When vanadium diffusing by the vacancy mechanism in Ru2Al3 (#139) (on Ru's site, paired with a vacancy of Ru) is calculated with r2SCAN (remark: not checked against measurements; an upper bound; activation energies built on it missed their lab check), the in-plane migration barrier, (001) plane is 3.13 eV, the upper-bound activation energy for migration in three dimensions is 6.64 eV and the maximum saddle-point energy of the dopant-moving jumps, with the lowest dopant–vacancy pair as zero is 2.63 eV.
We ran PBEsol on Sb_4/RuO2(110) (clean surface) (unreacted with the surface) (remark: the same calculation in r2SCAN+rVV10 missed its lab check; the slab's magnetism may be an artefact) and found that its E(heaped or upright) − E(flat-lying) is 1.08 eV.